DFT results

PBEsol predicts that a (110) film of FeCo5Al4 (about 8 Å thick, with Sn for the outermost Al) has an avg. NN distance rNN of 2.406 angstrom, a vertical distance between the top and bottom atoms of 7.013 angstrom and a minimum distance d_min from a substitution site to any atom in the rest of the slab of 2.493 angstrom.
HSE06 gives TlAuBr4 (C2/m) a computed direct band gap of 1.657 eV.
PET-OMAD-S (machine-learned potential) predicts that InAgKCl6 (C2) (remark: without LO-TO splitting) has a maximum zone-center phonon frequency (no LO-TO splitting) of 283 cm^-1.
r²SCAN gives a neutral vacancy on the Cd sublattice (VCd) in ZnCdMgS3 (Cm) (36-atom simulation cell) a mean radial shift ⟨Δr⟩ of the defect's first neighbours (negative if inward) of -0.020 angstrom and a maximum atomic displacement in the host lattice of 0.108 angstrom.
PBEsol+D3(BJ) gives AlInTe3 (Cmc21) an average volume per atom of 30.4 A^3/atom.
r2SCAN+SOC predicts that a (110)-oriented InCuY4 surface (P21/m) (8.3 Å thick) has a near-Fermi-level density of states (DOS, window half-width ≈ 0.2 eV) of 0.905 states/eV per atom.
r²SCAN gives a neutral H vacancy in K2AgCoH6 (P-3m1) (30-atom cell) a total spin magnetic moment of the cell of 1 μB and a maximum local spin moment of 0.677 μB.
HSE06 predicts that Na3LiS4 (C222) (remark: doubtful) has a reciprocal of the direction-averaged inverse hole effective mass of 1.059 mₑ.
HSE06 gives a (10-11)-oriented SnAu2In2 surface (P-3m1) (10.1 Å thick) a computed E_gap of 0.00 eV.
r²SCAN gives a neutral O interstitial defect (O_i) in Ga4Ni3Sr3 (R3m) (30-atom simulation cell) (remark: doubtful: the average over energy may be far from the value at the Fermi level itself, and can even change the other way) a near-Fermi-level density of states (DOS, window half-width ≈ 0.4 eV) of 0.450 states/eV per atom.
AM05 gives a neutral vacancy on the Se sublattice (VSe) (site 2 of 2) in Zn8S5Se3 (Pmm2) (pure-element reservoirs, 32-atom supercell) (remark: doubtful: it includes the strain energy of another functional's geometry) a ΔEf of 3.58 eV.
r²SCAN predicts that Zn2Cu5CdAu8 (P-1) (middle dopant pair) has a minimum distance between the two cadmium atoms of 4.139 angstrom.
PBEsol gives a Cd-for-Hg substitution (CdHg) (site 2 of 3) in Zn3Hg3SeTe5 (Pm) (site fraction 1/6) a substitution energy E_sub of -0.46 eV.
HSE06 predicts that a Sb-for-Mo substitution (SbMo) in MoW3Se4Te4 (P-6m2) (site fraction 1/4) (remark: doubtful: it includes the strain energy of another functional's geometry) has a substitution energy E_sub of 4.17 eV.
r²SCAN predicts that CdSbO3 (R3) has a c33 of 141.9 GPa, a c44 of 29.49 GPa and a Poisson's ratio (Voigt–Reuss–Hill average) of 0.445.
HSE06 predicts that a neutral Xe interstitial defect (Xe_i) in PbCdK2O4 (P2/m) (32-atom simulation cell) has a computed maximum bandgap in the neighbourhood of the Fermi energy of 2.341 eV and a computed E_LUMO − E_HOMO of 2.341 eV.